Task: estimate the r²SCAN result for the (010) surface of Ti3V2C5 in C2/m (8.4 Å film).
Answer: density of states N(E) averaged over approximately E_F ± 0.2 eV 0.258 states/eV per atom

Q: What does rev-vdW-DF2 give for a two-dimensional structure of triclinic ReWTe4 in P-1 (1L)?
A: The density of states N(E) averaged over approximately E_F ± 0.2 eV is 0.326 states/eV per atom.

Task: estimate the PBEsol result for a (001) film of Nb (about 14 Å thick, with Ta for the outermost Nb).
Answer: density of states N(E) averaged over approximately E_F ± 0.2 eV 1.126 states/eV per atom

Task: estimate the BEEF-vdW result for the (001) face of orthorhombic Mo3VNb in Cmcm (6.6 Å thin film).
Answer: density of states N(E) averaged over approximately E_F ± 0.2 eV 1.130 states/eV per atom